Ga4 In1 La2 Pd3 (No. 115); r2SCAN; dNN(Pd–Ga): 2.48 angstrom; dNN(In–Ga): 2.69 angstrom; dNN(La–Ga): 3.32 angstrom
Ca2 Cl6 Li1 Na1 (No. 146); r2SCAN+rVV10; dNN(Li–Cl): 2.54 angstrom; dNN(Na–Cl): 2.68 angstrom; dNN(Ca–Cl): 2.69 angstrom
Cl2 N1 Ni1 (No. 12); r2SCAN+U+rVV10; first-neighbor distance r(N–N): 1.09 angstrom; dNN(Ni–Cl): 2.40 angstrom
Ca1 In2 Pd5 (No. 139); r2SCAN; dNN(Pd–In): 2.73 angstrom; dNN(Ca–Pd): 2.94 angstrom; first-neighbor distance r(Pd–Pd): 2.94 angstrom
As1 N1 V2 (No. 194); r2SCAN; dNN(V–N): 2.06 angstrom; dNN(V–As): 2.58 angstrom
C10H9Cl2N3Zn (No. 2); r2SCAN+rVV10; dNN(N–H): 1.02 angstrom; dNN(C–H): 1.08 angstrom; dNN(C–N): 1.34 angstrom; dNN(Zn–N): 2.00 angstrom; dNN(Zn–Cl): 2.20 angstrom; dNN(H–Cl): 2.23 angstrom
Ag1 Ge1 S3 Sc1 (No. 62); r2SCAN; dNN(Ge–S): 2.35 angstrom; dNN(Ag–S): 2.45 angstrom; dNN(Sc–S): 2.54 angstrom
F2 O5 Sb4 (No. 14); r2SCAN+rVV10; dNN(Sb–O): 1.91 angstrom; dNN(Sb–F): 2.07 angstrom
Cs1 O12 Te2 V3 (No. 173); r2SCAN; dNN(V–O): 1.65 angstrom; dNN(Te–O): 1.88 angstrom; dNN(Cs–O): 3.09 angstrom
RbFeTe2 (C2/c); r2SCAN+rVV10; dNN(Fe–Te): 2.55 angstrom; dNN(Rb–Te): 3.69 angstrom
CaPt2As2 (P4/nmm); r2SCAN; dNN(Pt–As): 2.43 angstrom; dNN(Ca–Pt): 3.30 angstrom
Hf1 Rh1 Y1 (No. 74); r2SCAN; dNN(Hf–Rh): 2.77 angstrom; dNN(Y–Rh): 2.93 angstrom